{"formula": "Pt2Te3", "sg": "R-3m", "case": "Sb substituting for Pt (next to 3 Pt and 3 Te), 1 in 16", "xc": "rVV10", "density of states within about 0.4 eV of the Fermi energy [states/eV per atom]": 0.440}
{"formula": "Sn3Ge3Si8", "sg": "R3m", "case": "As_{Ge} (site 3 of 3), 1 in 9", "xc": "r²SCAN", "calculated HOMO-LUMO energy gap ΔEHL [eV]": 0.000}
{"formula": "Rb2HgGeSe4", "sg": "I-4", "xc": "HSE06", "calculated energy band gap [eV]": 1.95}
{"formula": "In9GaSn2", "sg": "P4/mmm", "case": "Ga_{i}×, 24-atom cell", "xc": "r²SCAN", "remark": "doubtful: a label or description may not fit the structure that was computed", "density of states within about 0.4 eV of the Fermi energy [states/eV per atom]": 0.426}
{"formula": "MgHg2Se3", "sg": "Imm2", "case": "(010) surface, 12.9 Å film", "xc": "BEEF-vdW", "VBM depth below vacuum [eV]": 5.98}
{"formula": "Sr2Bi2O2Te3", "sg": "C2/m", "xc": "r²SCAN", "average volume per atom [A^3/atom]": 28.6}
{"formula": "3R-YCuO2", "case": "Rh_{Cu}, 14.3% Rh", "xc": "HSE06", "calculated widest band gap in the vicinity of the Fermi level [eV]": 2.138, "calculated HOMO-LUMO energy gap ΔEHL [eV]": 2.138, "total magnetic moment per cell [μ_B]": 2, "experimental value": "undoped YCuO2 (phase not stated): optical gap = 3.5 eV"}
{"formula": "B2NP", "sg": "R3m", "xc": "HSE06", "calculated energy band gap [eV]": 1.09}
{"formula": "durangite (NaAlAsO4F)", "case": "V_{F}×, 32-atom cell", "xc": "DD-r2SCANH", "calculated widest band gap in the vicinity of the Fermi level [eV]": 4.082, "calculated HOMO-LUMO energy gap ΔEHL [eV]": 2.576, "total magnetic moment per cell [μ_B]": 1, "max. atomic spin moment ms [μ_B]": 0.085}
{"formula": "Co4NiCu", "sg": "P3m1", "case": "(11-20) surface plane, 4.9 Å film", "xc": "HSE06", "remark": "doubtful: it includes the strain energy of another functional's geometry", "surface energy per unit area [J/m2]": 1.66}
{"formula": "AlBAs2", "sg": "P-4m2", "case": "Se substituting for As (next to 2 Al and 2 B), 1 in 16", "xc": "vdW-DF3-opt2", "remark": "doubtful: it includes the strain energy of another functional's geometry", "energy of substitution [eV]": 0.54}
{"formula": "TaMo2N3", "sg": "P-31m", "case": "(10-10) surface plane, 12.9 Å film", "xc": "GAM", "remark": "doubtful: it includes the strain energy of another functional's geometry", "surface energy per unit area [J/m2]": 2.11}
{"formula": "AuAg8", "sg": "I4/mmm", "xc": "r²SCAN", "average volume per atom [A^3/atom]": 17.3}
{"formula": "ScAg2Sb", "sg": "P4/mmm", "xc": "r²SCAN", "lattice parameter along the a axis [Å]": 4.106, "length of lattice vector c [Å]": 4.807}
{"formula": "tetradymite-type Bi2Te2Se", "sg": "R-3m", "case": "Sb_{Bi}, 1 in 14", "xc": "rVV10", "calculated HOMO-LUMO energy gap ΔEHL [eV]": 0.092}
{"formula": "B7N4P3", "sg": "Cm", "xc": "PBEsol+D3", "average electron effective mass [m_0]": 0.47}